First-principles data

* PdNiCuTa [Pmm2], superlattice with 2/2 periodicity: DFT-r2SCAN ρ 12.55 g/cm^3, mean nearest-neighbour distance 2.598 Å, a 4.427 Å, b-axis lattice constant 10.69 Å, c 4.580 Å, avg. distance from Ni to its 12 NNs 2.661 Å
* BaSrAu2As2 [P-3m1], 1 + 1 superlattice: DFT-r2SCAN ρ 8.143 g/cm^3, mean nearest-neighbour distance 2.879 Å, a 4.530 Å, c 8.822 Å, avg. distance from Sr to its 12 NNs 3.356 Å, avg. distance from Ba to its 12 NNs 3.488 Å